{"compound": "Ta2N", "space_group": "P-31m", "system": "C trapped at a vacancy of N, the lowest of the inequivalent N sites, C next to 6 Ta", "method": "RPBE on rescaled r2SCAN geometries", "remark": "not checked against measurements; the lowest interstitial has a host atom off its site, which may take a high barrier to reach; in the undisturbed crystal it would dissolve less, bind to vacancies more strongly and perhaps move faster", "interstitial C–vacancy binding energy without zero-point correction (positive = attractive) [eV]": 2.10, "C–vacancy binding energy (relative to interstitial C, positive for attraction, with r2SCAN ZPE correction) [eV]": 2.10}